Simulation summary

[PBEsol] zinc-blende CuI, -0.75% biaxial strain parallel to (111): hole effective mass (harmonic mean over directions) = 0.390 m_e, E(ε) − E(0) = 0.897 meV per atom, direction-averaged in-plane stress σip (positive for tension) = -0.667 GPa; vs measured: unstrained CuI (F-43m): hole mass = 1.4 m_e (from emission band temperature shift, exciton-electron collision emission)
[revPBE] rhombohedral Ga3LuO6 (R3): hole effective mass (harmonic mean over directions) = 2.507 m_e
[LDA] orthorhombic KO3Cl (Pnma), sheared by +6.75% between the [001] and [100] axes (remark: doubtful): hole effective mass (harmonic mean over directions) = 7.664 m_e
[r2SCAN] tetragonal ordered Cd0.2Mg0.8O (I-4m2), +0.8% biaxial strain parallel to (001) (remark: doubtful): hole effective mass (harmonic mean over directions) = 1.652 m_e